formula  symmetry  case  theory  result
monoclinic NbIn₆SbTe₄  C2/m  -  HSE06  density of states within about 0.4 eV of the Fermi level 0.305 states/eV per atom
monoclinic In₆Sb₃Te₂Se  C2/m  -  PBEsol  density of states within about 0.4 eV of the Fermi level 0.372 states/eV per atom
monoclinic BiCoMgK₃O₆  C2  -  PBEsol  density of states within about 0.4 eV of the Fermi level 0.314 states/eV per atom; spin polarisation near the Fermi level -58.02 %; highest zone-centre vibration of the computed cell 487.9 cm⁻¹; largest spin moment on one atom 2.639 μB; energy of mixing from K3Mg2BiO6 and K3Co2BiO6 in the C2/m structure -1.929 meV/atom
LuCoC  P42/mmc  -  HSE06  density of states within about 0.4 eV of the Fermi level 0.276 states/eV per atom; spin polarisation near the Fermi level -29.31 %; largest spin moment on one atom 2.006 μB
trigonal Rh₉VTi₂  P3̄m1  -  r2SCAN  density of states within about 0.4 eV of the Fermi level 0.751 states/eV per atom; highest zone-centre vibration of the computed cell 267.9 cm⁻¹; energy of mixing from TiRh3 and VRh3 in the Pm-3m structure -6.723 meV/atom
AlB2-type TiB₂  -  -  rVV10  density of states within about 0.4 eV of the Fermi level 0.147 states/eV per atom
monoclinic Al₄Ga₂N₃As₃  Cm  +1.6% uniaxial strain along [100], other dimensions held  TM  density of states within about 0.4 eV of the Fermi level 0.078 states/eV per atom
monoclinic ordered Ta₀.₅Nb₀.₅Ga  Pm  -  r2SCAN+SOC  density of states within about 0.4 eV of the Fermi level 0.255 states/eV per atom; energy of mixing from NbGa and TaGa in the Cmcm structure 0.734 meV/atom
tetragonal RuGe₂  I4/mcm  -  r2SCAN-L  density of states within about 0.4 eV of the Fermi level 0.535 states/eV per atom
ZrNb2ReS8  P3m1  -  vdW-DF-cx  density of states within about 0.4 eV of the Fermi level 0.590 states/eV per atom; largest spin moment on one atom 0.000 μB
hexagonal NbSe₂  P6₃/mmc  -  r2SCAN+rVV10  density of states within about 0.4 eV of the Fermi level 0.606 states/eV per atom
rhombohedral PbRu₂Cr  R3̄m  on the lattice of CrRu2Sn  PBEsol  density of states within about 0.4 eV of the Fermi level 0.518 states/eV per atom; highest zone-centre vibration of the computed cell 235.3 cm⁻¹; largest spin moment on one atom 2.349 μB
cubic NiCo₃Si₈  Pm3̄m  +4.5% biaxial strain in the (110) plane  MS-B86bl  density of states within about 0.4 eV of the Fermi level 0.298 states/eV per atom; energy relative to the unstrained cell 39.72 meV/atom; mean in-plane stress, positive in tension 9.928 GPa
SrGaB2S2O4  P-1  -  r2SCAN  density of states within about 0.4 eV of the Fermi level 0.085 states/eV per atom; highest zone-centre vibration of the computed cell 1407 cm⁻¹
monoclinic HfHgLaP₃  P2₁/m  on the lattice of LaHgHfAs3  HSE06  density of states within about 0.4 eV of the Fermi level 0.127 states/eV per atom
Zr2TeSe  Imma  -  optB88-vdW  density of states within about 0.4 eV of the Fermi level 0.631 states/eV per atom; energy of mixing from ZrSe and ZrTe in the P4/nmm structure 19.82 meV/atom